When the (100) surface of jadeite (NaAlSi2O6) in C2/c (ending in half a plane of NaAl over O) is calculated with r2SCAN, the surface energy is 1.11 J/m².

When the (001) surface of Bi2S6O21 in P-1 (ending in O over O and S) is calculated with r2SCAN, the surface energy is 0.11 J/m².

We ran r2SCAN on the (1 0 0) Pt6Si5 surface in P21/m, #11 (Pt termination above Si and Pt) and found that its surface energy is 1.52 J/m².

We ran r2SCAN+rVV10 on the (0 1 0) YPSe3S surface in P-1, #2 (Se termination above Se and PSe) and found that its surface energy is 0.26 J/m².

When the (100) surface of TbPt2Si in Pnma (ending in Tb over Si) is calculated with r2SCAN, the surface energy is 1.58 J/m².

When the (130) surface of Fe5Co in Cmmm (ending in half a plane of Fe2Co over 3 Fe) is calculated with r2SCAN, the surface energy is 2.71 J/m².

When the (11-21) epsilon-Fe2N surface (a half-occupied layer of N termination above 3 Fe) is calculated with r2SCAN, the surface energy is 1.14 J/m².

When the (1 0 2) stannite Cu2CdSnS4 surface (2 S termination above Cu2CdSn) is calculated with r2SCAN, the surface energy is 0.54 J/m².

When the (1 1 0) In2Te2S surface in Imm2, #44 (Te termination above In) is calculated with r2SCAN+rVV10, the surface energy is 0.45 J/m².

When the (0 0 1) CoNi7Si8 surface in P-1, #2 (Ni4Si4 termination above CoNi3Si4) is calculated with r2SCAN, the surface energy is 2.04 J/m².

When the (011) surface of Ca2Pt2ZnAl in Ibam (ending in Pt over Ca) is calculated with r2SCAN, the surface energy is 0.99 J/m².

We ran r2SCAN+rVV10 on the (1 0 -2) Ge3F8 surface in P21/c, #14 (GeF termination above F) and found that its surface energy is 0.19 J/m².

We ran r2SCAN on the (1 0 0) B1 YP surface (YP termination above YP) and found that its surface energy is 0.81 J/m².

When the (1 1 0) anti-Ruddlesden–Popper Ca4Bi2O surface (a half-occupied layer of Ca termination above Ca2Bi2O) is calculated with r2SCAN+rVV10, the surface energy is 0.87 J/m².

When the (0001) surface of Sn3Se4 in R-3m (ending in Se over Sn) is calculated with r2SCAN+rVV10, the surface energy is 0.17 J/m².

We ran r2SCAN on the (1 1 0) Rb2Co3S4 surface in Ibam, #72 (Rb termination above 2 S) and found that its surface energy is 0.48 J/m².

We ran r2SCAN on the (1 0 0) Ti5Si2P2 surface in Cmce, #64 (P termination above 2 Ti) and found that its surface energy is 1.34 J/m².

We ran r2SCAN on the (3 1 -3) PtIn surface in C2/m, #12 (In termination above In and Pt5In) and found that its surface energy is 1.08 J/m².

When the (1 0 0) LaMg4Pd surface in Pmma, #51 (a half-occupied layer of Mg termination above Mg and LaMgPd) is calculated with r2SCAN, the surface energy is 0.98 J/m².

When the (100) surface of BaAg2SnSe2S2 in C2 (ending in Ag over SeS) is calculated with r2SCAN+rVV10, the surface energy is 0.43 J/m².

We ran r2SCAN+U on the (10-10) TbCrTeO6 surface in P-31c, #163 (Cr (out of CrTe) termination above a half-occupied layer of O, a half-occupied layer of O, Te (out of CrTe) and Tb2O4) and found that its surface energy is 1.50 J/m².

We ran r2SCAN+rVV10 on the (1 1 0) Rb3BAs2 surface in C2/c, #15 (RbAs termination above Rb) and found that its surface energy is 0.30 J/m².

We ran r2SCAN on the (1 0 -2) surface of stoiberite (Cu5V2O10) (Cu termination above O) and found that its surface energy is 0.81 J/m².

When the (0001) Ti5CN4 surface in R-3m, #166 (a half-occupied layer of Ti termination above N, Ti, N and Ti) is calculated with r2SCAN, the surface energy is 3.31 J/m².

When the (1 1 0) fluorite-type AuGa2 surface (AuGa2 termination above AuGa2) is calculated with r2SCAN, the surface energy is 0.85 J/m².

We ran r2SCAN+rVV10 on the (4 0 -1) CrTi2S6 surface in C2/m, #12 (S termination above Ti) and found that its surface energy is 0.31 J/m².

When the (1 0 0) BaSrMgSbP surface in Cmc21, #36 (BaSrMgSbP termination above BaSrMgSbP) is calculated with r2SCAN+rVV10, the surface energy is 0.91 J/m².

When the (1 1 0) HfTiN2 surface in P4/mmm, #123 (HfTiN2 termination above HfTiN2) is calculated with r2SCAN, the surface energy is 1.56 J/m².

When the (10-11) ErSi2 surface in P6/mmm, #191 (Si termination above Er) is calculated with r2SCAN, the surface energy is 0.62 J/m².

We ran r2SCAN on the (1 1 3) Sc2NiAl8 surface in P4/mmm, #123 (2 Al termination above ScAl) and found that its surface energy is 1.39 J/m².

We ran r2SCAN on the (1 0 0) α-KHF2 surface (a half-occupied layer of KH termination above F) and found that its surface energy is 0.36 J/m².

When the (1 0 0) Ti2In5 surface in P4/mbm, #127 (a half-occupied layer of In termination above In and Ti) is calculated with r2SCAN, the surface energy is 1.03 J/m².